Computed values

orthorhombic PdS2 | PET-OMAD-S (machine-learned potential) (remark: doubtful: it includes the strain energy of another functional's geometry) | formation energy from the elements: -0.33 eV/atom; vs lab value: formation enthalpy = -78.211 kJ/mol (298 K)
Si2CGe (Pmn21), (1 0 0)-oriented surface, t_film = 8.6 Å | WC | theoretical electronic band gap: 0.37 eV